Calculated properties

Q: What does MACE-MPA-0 (machine-learned potential) give for Ni$_2$CuZn$_3$ (P4/mmm)?
A: The lowest optical phonon at the zone centre (negative if imaginary) is 96.78 cm⁻¹.

Task: estimate the SevenNet-l3i5 (machine-learned potential) result for Mo$_6$C$_5$ (C2/m).
Answer: lowest optical phonon at the zone centre (negative if imaginary) 74.89 cm⁻¹

Task: estimate the PET-OMat-S (machine-learned potential) result for NiCuAl (I4mm).
Answer: lowest optical phonon at the zone centre (negative if imaginary) 194.4 cm⁻¹

Task: estimate the PBE+D3(BJ) result for SnPtS$_2$Se$_2$ (C2/m).
Answer: lowest optical phonon at the zone centre (negative if imaginary) 80.48 cm⁻¹

Task: estimate the MACE-MPA-0 (machine-learned potential) result for ScVAlAs (Pmn2$_1$).
Answer: lowest optical phonon at the zone centre (negative if imaginary) 83.39 cm⁻¹

Q: What does MACE-MPA-0 (machine-learned potential) give for NaSbSeTe (R3m)?
A: The lowest optical phonon at the zone centre (negative if imaginary) is 68.10 cm⁻¹.

Task: estimate the MACE-MPA-0+D3(BJ) (machine-learned potential) result for MnBi$_2$Se$_2$Te$_2$ (R3m).
Answer: lowest optical phonon at the zone centre (negative if imaginary) 32.65 cm⁻¹

Q: What does MACE-MPA-0+D3(BJ) (machine-learned potential) give for ordered In$_{0.5}$Ga$_{0.5}$Se$_{0.5}$Te$_{0.5}$ (R3m)?
A: The lowest optical phonon at the zone centre (negative if imaginary) is 46.75 cm⁻¹.

Q: What does EAM (force field) give for PtAgCu$_3$ (R3m)?
A: The lowest optical phonon at the zone centre (negative if imaginary) is 46.23 cm⁻¹.

Task: estimate the PET-MAD-S 1.6 (machine-learned potential) result for Ga$_2$AlP$_2$As (P3m1).
Answer: lowest optical phonon at the zone centre (negative if imaginary) 66.88 cm⁻¹

Q: What does EAM (force field) give for CoPdNi (P3m1)?
A: The lowest optical phonon at the zone centre (negative if imaginary) is 87.48 cm⁻¹.

Task: estimate the PET-OMAD-S (machine-learned potential) result for InGa3As3Sb (Cm).
Answer: lowest optical phonon at the zone centre (negative if imaginary) 44.00 cm⁻¹